Simulation summary

Compound & Symmetry & Case & Functional & Electronic density of states near the Fermi level (within about 0.4 eV) [states/eV per atom] & Spin polarisation near the Fermi level [%] & net μ_spin per cell [Bohr magnetons] & Maximum local spin moment [Bohr magnetons] \\
\hline
tetragonal BaYMn4P4 & P4/mmm & Se substituting for P (4-fold site), substitution level 1/16 & r2SCAN+rVV10 & 0.454 & 10.30 & 34.73 & 2.527 \\